Calculated properties

According to HSE, a neutral Mo-on-Ta antisite in TaW5Mo2 (I4/mmm) (32-atom cell, from the pure elements) (remark: doubtful: it includes the strain energy of another functional's geometry) has a formation energy of 0.36 eV.
At the GGA-PBEsol level, PdPtGe (P4/nmm, no. 129) shows an incompressibility of 186 GPa.